Calculated properties

SG4 gives Mg2NaRbAs2 [P4mm] an electron effective mass m* of 0.12 m_e.